At the transition-state theory on optB88-vdW//r²SCAN+rVV10 (no better than guessing on published processes) level, the initial uptake of WF6 with no inhibitor on bare W(110) versus methylated amorphous SiO2 (a model of SiOCH), with 2.8 Si-CH3 and 1.4 OH per nm² (precursor at 10 Pa) (remark: r2SCAN+rVV10 missed its lab check on sticking probabilities; first steps on ideal surfaces, not a film's selectivity; one patch of a glass that a learned potential made; the slab may have a lower form; this approach missed its lab check on selectivity) shows a log10 of the relative uptake rate on W(110) versus SiOCH at 250 °C of 8.3, a log10 of the relative uptake rate on W(110) versus SiOCH at 400 °C of 7.4 and a log10 of the relative uptake rate on W(110) versus SiOCH at 550 °C of 6.8.